Σ3 (111) symmetric tilt grain boundary about the [1-10] axis in CsCl-type RuAl, with Si substituting for Al, 6.49 solute atoms/nm²; DFT-r2SCAN (remark: the solute's site lies off the boundary plane); closest Si-Ru approach: 2.40 Å; closest Si-Al approach: 3.01 Å; silicon solute charge by Bader partitioning: 0.58 e; grain boundary expansion relative to the clean boundary, measured along the boundary normal: 0.01 Å
Si at the (10-11)[1-210] symmetric tilt grain boundary in hcp Ru, substituting for Ru, 2.53 solute atoms per nm²; DFT-r2SCAN; closest Si-Ru approach: 2.49 Å; silicon solute charge by Bader partitioning: 0.42 e; grain boundary expansion relative to the clean boundary, measured along the boundary normal: -0.05 Å